Sc at the Σ7 (321)[-111] symmetric tilt grain boundary in bcc Mo (one solute atom per 0.93 nm²) was studied in DFT (r2SCAN) (remark: only its sign was checked against measurements), where its change in ideal work of separation per segregant atom, Rice-Wang thermodynamic model, segregant remaining at its as-fractured site (negative if embrittling) equals -0.26 eV and its W_sep(segregated) − W_sep(clean), as-cleaved solute position equals -0.04 J m-2. Fe at the Σ5 (210)[001] symmetric tilt grain boundary in fcc Cu (one solute atom per 0.86 nm²) was studied in RPBE (remark: only its sign in r2SCAN was checked against measurements), where its effect of solute on work of separation, per solute atom, Rice-Wang (positive = cohesion-enhancing, negative = embrittling), ground-state solute site on either fracture surface equals -0.14 eV.